a-Si3N4 with 4.3 NH2/nm² and 4.3 NH/nm², reaction [C2H3O2]* + MoCl5 → Cl* + [C2H3O2]MoCl4 at a full inhibitor layer of acetic acid (bound by AcOH + NH2* → C2H3O2* + NH3; 4.3 per nm²), less one molecule per cell,, slab cell with a surface area of 1.16 nm² by optB88-vdW//r²SCAN+rVV10 (remark: not checked against measurements; its edge-sharing tetrahedra may be unusually reactive; one patch of a glass that a learned potential made; the slab has a lower form) → apparent barrier (transition state vs. separated reactants) 0.71 eV, activation energy from the adsorbed state 2.11 eV, reaction energy including product desorption, relative to the separated reactants -0.05 eV
reaction Ti(CH3)(Cp)* → Ti(Cp)* + CH3* on Si-terminated TiSi(210) (axes b < c < a) by RPBE//rev-vdW-DF2 → barrier height from the adsorbed reactant to the transition state 1.07 eV